First-principles data

Task: estimate the r2SCAN, at 0 K, by one route result for Sr3Pb2Ti6SnO18 in Cm.
Answer: spontaneous polarization 110.4 μC cm⁻²